Computed values

Calculations on H4K3Pd2Rb (Amm2) with DFT (r2SCAN) yield a cell volume per atom of 21.5 Å3/atom.